| compound | symmetry | case | functional | computed electronic band gap [eV] | experimental value |
|---|---|---|---|---|---|
| LaO | Fm-3m | - | PBEsol | 0.00 | band gap = 0 eV (NaCl type, metallic, no gap) |
| trigonal AlGa7As4Sb4 | P3m1 | - | r2SCAN | 0.00 | - |
| TaPtS4 | - | sheet | r2SCAN | 0.00 | - |
| trigonal ScInSe3 | P3m1 | atomically thin sheet, 2 layers | PBE+D3(BJ) | 0.00 | - |